First-principles data

Mn2Ga2Sn3Si2 in I4/mmm | r2SCAN meta-GGA | V/N 18 Å3/atom